Computed values

PBE run on HfTiO4 in Pc, +3.6% uniaxial strain along [010] (remark: doubtful) finished: tension-positive uniaxial stress = 4.754 GPa
EAM (force field) run on Co2PdPt in No. 65, -1% strain applied along the [001] axis finished: tension-positive uniaxial stress = -1.840 GPa
r²SCAN run on CdO6Sn2Zn in No. 146, -1.5% [11-20] uniaxial strain, lateral dimensions fixed finished: tension-positive uniaxial stress = -4.496 GPa
PBEsol run on Au4InBi in R3, -1.5% uniaxial strain along [0001] finished: tension-positive uniaxial stress = -0.790 GPa
PBE+D3(BJ) run on trigonal Te in No. 154, -4.5% [1-100] uniaxial strain, lateral dimensions fixed finished: tension-positive uniaxial stress = -3.205 GPa
PBE run on Ge2PdSrZn in No. 119, -1.5% strain applied along the [100] axis finished: tension-positive uniaxial stress = -1.539 GPa